At the PBEsol on r2SCAN geometries level, an extra Bi atom in amorphous SiO2 (charge -1, Fermi level at mid-gap, mean over cells' lowest sites) (remark: not checked against measurements; a learned potential made the glass) shows a solution energy (against bulk Bi) of 4.74 eV and a solution energy (against a free Bi atom) of 1.84 eV.
According to transition-state theory on HSE06-D3(BJ)//r2SCAN+rVV10 (no better than guessing on published processes), the initial uptake of tetrakis(dimethylamido)hafnium after the inhibitor butylphosphonic acid (100 Pa; a layer with a one-molecule gap in each cell wherever it stays) on model native CuO_x surface (Cu₂O(100), 5.6 bridge-bonded OH per nm²) relative to an amorphous HfO₂ surface (6.7 OH per nm²) (precursor partial pressure 10 Pa) (remark: r2SCAN+rVV10 missed its lab check on sticking probabilities; first steps on ideal surfaces, not a film's selectivity; one patch of a glass that a learned potential made; this approach missed its lab check on selectivity; uptake on HfO2 may be too high; uptake on oxidised Cu is rough) has a log10 of the uptake rate on oxidised Cu over that on HfO2 (150 °C) of -35.8.
At the ωB97M-V//PBE0-D3(BJ) level, the gas-phase reaction MoCl3(NMe2)2 → MoCl2(NMe2)2 + Cl (remark: a ground state's spin is unsure) shows a bond dissociation enthalpy at 298 K of 262.2 kJ/mol, a Gibbs energy of reaction at 298 K and 1 bar of 226 kJ/mol, a Gibbs energy of reaction at 500 K and 1 bar of 201 kJ/mol and a Gibbs energy of reaction at 700 K and 1 bar of 177 kJ/mol.
At the r2SCAN ΔSCF on r2SCAN+rVV10 geometries level, an O atom (bonded to N, and to Ti of the surface) of intact adsorbed N2O on clean C54-TiSi₂(001) slab (adsorbate coverage of 0.64 per nm²) (remark: its lab check passed, but had no case like this; the thin slab distorts; the surface is metastable, as it has a lower form; at best metastable, as a reacted form is lower) shows a core-level O 1s binding energy (from the Fermi level, calibrated to one measured line) of 531.07 eV.
At the r2SCAN+rVV10 level, a (001) slab of ZrO₂ in the polar orthorhombic Pca2_1 phase between the NiO₂ faces of shorted LaNiO₃(001) electrodes (8 cation planes thick, cubic perovskite LaNiO3 strained to fit the film, abrupt single-domain model, polarization counted from cubic fluorite) (remark: the same calculation in HSE06 missed its lab check; the electrode is strained by up to 5.7%; an electrode reconstructed; carriers spilled into the film in r2SCAN+rVV10, so barriers and fields reflect a pinned band edge, not the interface) shows an electron barrier (interface that the polarization points away from) of 4.44 eV, an electron barrier (interface that the polarization points toward) of 4.04 eV, a hole barrier (interface that the polarization points away from) of -0.02 eV and a hole barrier (interface that the polarization points toward) of 0.38 eV.
At the r2SCAN meta-GGA level, an O atom (bonded to 2 In and 2 Ga; 3.20 Å from the defect) at interstitial H (charge -1; as H on metal; nearest metals Ga at 1.7 Å, In at 2.0 Å, Ga at 3.1 Å, Ga at 3.2 Å and Ga at 3.2 Å) in amorphous In-Ga oxide (In:Ga = 1:5) (remark: such values missed their lab check; a learned potential made the glass; usually not the lowest form at this charge; includes a lasting rearrangement of the glass) shows a quadrupole coupling C_Q of ¹⁷O of -4.19 MHz and a field-gradient asymmetry η of 0.81.
At the harmonic transition-state theory on optB88-vdW//rev-vdW-DF2 level, splitting of MoO(OH)F₂* into co-products MoOF₂* and OH* on the (110) face of molybdenum (remark: the same calculation in rev-vdW-DF2 missed its lab check on barriers; the saddle has no imaginary mode on a rigid slab) shows a log10 of the forward rate constant in s⁻¹ (200 °C) of 9.1, a log10 of the forward rate constant in s⁻¹ (300 °C) of 9.9, a log10 of the forward rate constant in s⁻¹ (400 °C) of 10.4 and a log10 of the backward rate constant in s⁻¹ (300 °C, per site at unit coverages) of 6.9.
At the binary-encounter-Bethe (BEB) theory on Hartree-Fock orbitals with an ωB97M-V threshold level, gaseous RhCp(CO)(CNMe) (name: carbonyl(cyclopentadienyl)(methyl isocyanide)rhodium) (remark: not checked against measurements; Hartree-Fock's electronic state may differ from DFT's) shows a total electron-impact ionization cross section at 8 eV of 0.361 Å², a total electron-impact ionization cross section at 10 eV of 1.09 Å², a total electron-impact ionization cross section at 12 eV of 2.30 Å², a total electron-impact ionization cross section at 15 eV of 4.45 Å², a total electron-impact ionization cross section at 20 eV of 9.08 Å² and a total electron-impact ionization cross section at 30 eV of 16.7 Å².
At the r2SCAN+rVV10 level, Sc-doped tetragonal (P42/nmc) ZrO₂ with Sc on 6.25% of cation sites and compensating vacancies on 1.56% of O sites (epitaxially strained to the (001) plane of the polar phase at -3% biaxial strain, in its own lowest-energy orientation, single Zr₃₀Sc₂O₆₃ SQS) (remark: not checked against measurements) shows a shortest edge of the pseudocubic cell of 4.908 Å, a middle edge of the pseudocubic cell of 5.102 Å and a longest edge of the pseudocubic cell of 5.219 Å.
At the ωB97X-D3(BJ) level, the gas-phase oxidative addition Ru(dmbd)(CO)2 + CH3OH → RuH(CH3O)(dmbd)(CO)2 (dmbd: 2,3-dimethylbutadiene) (remark: a species has a lower, rearranged form; the path may end in a higher isomer of the product) shows a Hirshfeld charge on the Ru in the product of 0.34 e.
According to HSE06-D3(BJ)//r2SCAN+rVV10 with a ωB97M-V cluster correction, the etch step (*Ge)2(*GeH)GeH + NH3(g) → (*Ge)(*GeH)GeH(NH2) + *GeH (NH3 breaking the Ge-Ge back bond) on Ge(100)-(2×1), with one H on each dimer atom (1.28 nm² cell) (remark: not checked against measurements) has an adsorption energy before reaction (negative if bound) of -0.29 eV and a reaction energy (from the separated reactants to the product) of 0.97 eV.
According to r2SCAN+rVV10, one Xe atom in amorphous Si4O5N2 (remark: not checked against measurements; a learned potential made the glass) has a barrier to permeation (highest point of the easiest path through the glass, relative to the free gas, median over 5 cells) of 4.58 eV, a barrier to permeation with zero-point energy (highest point of the easiest path through the glass, relative to the free gas, median over 5 cells) of 4.60 eV, a barrier to diffusion (highest point of the easiest path through the glass, relative to the lowest site, median over 5 cells) of 4.73 eV and a barrier to diffusion with zero-point energy (highest point of the easiest path through the glass, relative to the lowest site, median over 5 cells) of 4.74 eV.